Q: What does hybrid DFT (HSE06) give for Ga2Co3Fe(1 1 0) [No. 123] (8.0 Å thick) (remark: doubtful)?
A: The work function is 4.69 eV.

Q: What does DFT (LDA) give for GaZnScCa(1 1 0) [No. 216] (4.9 Å thick)?
A: The work function is 2.23 eV.

Task: estimate the MS-B86bl result for Zn5AuPd4(1 1 0) [No. 123] (8.1 Å thick).
Answer: work function 4.47 eV

Q: What does PBEsol+D3(BJ) give for SnPdU(10-10) [No. 194] (8.5 Å thick)?
A: The work function is 4.70 eV.